Computed values

vanadium-doped 2H-WS2 (P63/mmc) at a doping level of 5.7×10²⁰ atoms/cm³ (3.12% W-site substitution) (bulk layered material, ordered neutral dopants, lattice constants fixed at pristine r2SCAN+rVV10 values, SOC neglected) was studied in HSE06 on r2SCAN+rVV10 geometries (remark: not checked against measurements), where its centre of the V d level in the conduction band measured from the top of the valence band equals 2.25 eV, its V d-band minimum in the conduction band (relative to E_V) equals 2.24 eV, its V d-level top in the CB (relative to VBM) equals 2.27 eV, its electron filling of the vanadium d level resonant with the conduction band equals 0.0 % and its fraction of the conduction-band V d level localized on V equals 26 %.